[r2SCAN+rVV10] otherwise H-terminated Si(001)-(2×1) with rebonded SB steps, reaction SiHCl(g) → SiHCl* (addition to dangling bonds; the Si atom bridges the two sites) at two neighbouring rebonded atoms at a step's foot (bare Si and bare Si), 4.73 nm² surface cell (remark: its electronic state is in doubt; one of the step's bonds has already formed): zero-point correction to the adsorption energy before reaction = 0.07 eV